Within r²SCAN, TaPd₂ [Immm, #71] is found to have a λ_e-ph of 0.580 and a mean free path l_e of conduction electrons at 300 K of 7.896 nm.
Nb3Sb [Pm-3n] (-1.2% biaxial strain in the (110) plane) was studied in GGA-PBEsol, where its DOS near E_F (about ±0.2 eV) equals 0.580 states/eV per atom, its energy difference ΔE with respect to the unstrained lattice equals 5.181 meV/atom and its average of the two in-plane principal stresses (tension taken as positive) equals -3.952 GPa.
La₂GaAl₂Ge [P6̄m2, #187] was studied in r²SCAN, where its V/N equals 24.1 Å3/atom.
Na₄HgP₂ [R3̄m, #166] was studied in r²SCAN, where its Tr(κ_L)/3 at 300 K equals 2.272 W/mK, its κ_ph(300 K) perpendicular to the c axis equals 2.426 W/mK, its c-axis component of the lattice thermal conductivity tensor at 300 K equals 1.965 W/mK and its orientation-averaged phonon thermal conductivity at 300 K for isotopically pure material equals 2.276 W/mK.
WNbGe₂Si₂ [Cm, #8] was studied in GGA-PBEsol (remark: without LO-TO splitting), where its highest phonon wavenumber at q = 0 (without LO–TO splitting) equals 366 cm^-1.
Ta₂NbAsSb₂ [Amm2, #38] was studied in r²SCAN+D3(BJ), where its enthalpy of formation equals -0.28 eV per atom.
Within GGA-PBEsol, KSbF₆ [Fm3̄m, #225] is found to have a V/N of 23.2 Å3/atom.
Within HSE03, Ru₂PtNi [Cmmm, #65] is found to have a lowest optical-branch frequency at the BZ center (negative for an imaginary mode) of 48.05 cm^-1.
Within r²SCAN, low quartz (SiO₂) is found to have a lowest optical-branch frequency at the BZ center (negative for an imaginary mode) of 129.8 cm^-1, a Tr(κ_L)/3 at 300 K of 7.169 W/mK, a κ_ph(300 K) perpendicular to the c axis of 5.591 W/mK, a c-axis component of the lattice thermal conductivity tensor at 300 K of 10.32 W/mK and an orientation-averaged phonon thermal conductivity at 300 K for isotopically pure material of 7.186 W/mK. Experimentally, it has a thermal conductivity of 8.8 W/(m K) (quartz, 283 K, soil constituent), a thermal conductivity of 6.7 W/(m K) (quartz, single crystal, in the basal plane, 298 K) and a thermal conductivity of 9.2 W/(m K) (quartz, single crystal, along c, 298 K).
Within SG4, BeCdSeTe [Pmm2, #25] is found to have a V/N of 24.7 Å3/atom.
Hg₃Al₃Sb₃SO₂ [Cm, #8] was studied in HSE06, where its V/N equals 27.2 Å3/atom.
Within GAM, LiSrAs [P4/nmm, #129] is found to have an elastic modulus C33 of 46.44 GPa, an elastic modulus C44 of 27.45 GPa, a Poisson's ratio (Hill) of 0.198, a longitudinal wave speed c_L in a polycrystal of 4.204 km/s, a shear sound speed (polycrystalline) of 2.580 km/s and a Debye temperature from elastic constants of 290.4 K.